We ran DFT-PBE on the (100) surface of Sn2Ge3 [C2/m] (12.5 Å film, hydrogen-capped) and found that its valence band maximum below the vacuum level is 4.52 eV.